Simulation summary

crystal  symmetry  system  theory  workfunction [eV]
Ti$_5$Nb$_2$Mo$_5$  C2/m, #12  (310) surface  DFT-r2SCAN  3.96
Tb$_2$MgGa$_2$  P4/mbm, #127  (211) surface  DFT-r2SCAN  3.60
Nb$_{10}$Ge$_7$  P$\bar{3}$1m, #162  (0001) surface  DFT-r2SCAN  3.77
Pd$_5$GaP  P4/mmm, #123  (111) surface  DFT-r2SCAN  4.81